{"compound": "Mn2HfWO8(010)", "space_group": "#65", "system": "slab thickness = 10.5 Å", "method": "LDA+U", "remark": "not the ground state; doubtful: it includes the strain energy of another functional's geometry", "surface energy [J/m2]": 0.44}
{"compound": "Y2CrMnO6(010)", "space_group": "#14", "system": "slab thickness = 11.3 Å", "method": "r2SCAN+rVV10", "remark": "not the ground state; doubtful: it includes the strain energy of another functional's geometry", "surface energy [J/m2]": 1.59}
{"compound": "Zn2SeTe(110)", "space_group": "#122", "system": "slab thickness = 14.5 Å", "method": "HSE06", "surface energy [J/m2]": 0.31}
{"compound": "TaNb2Mo3(010)", "space_group": "#35", "system": "slab thickness = 11.4 Å", "method": "HSE06", "remark": "doubtful: it includes the strain energy of another functional's geometry", "surface energy [J/m2]": 2.78}
{"compound": "AgZnGaSe3(010)", "space_group": "#8", "system": "slab thickness = 4.0 Å", "method": "GGA-PBEsol", "surface energy [J/m2]": 0.29}
{"compound": "Sc5GeTe5(100)", "space_group": "#12", "system": "slab thickness = 12.1 Å", "method": "r²SCAN", "surface energy [J/m2]": 0.95}
{"compound": "AuCu5(100)", "space_group": "#65", "system": "slab thickness = 5.5 Å", "method": "EAM (force field)", "surface energy [J/m2]": 1.41}
{"compound": "Pb3SnO6(11-20)", "space_group": "#148", "system": "slab thickness = 11.9 Å", "method": "MACE-MPA-0 (machine-learned potential)", "surface energy [J/m2]": 0.61}